When a single Cl atom adsorbed on Zr(0001) is calculated with DFT-PBEsol, the shortest distance to an Zr atom at the transition state of the lowest-barrier hop is 2.56 Å, the adatom height at the transition state of the easiest hop, relative to the clean surface's outermost atom is 1.79 Å and the adatom spin moment magnitude (Hirshfeld) at the lowest-barrier hopping saddle point is 0.00 μB.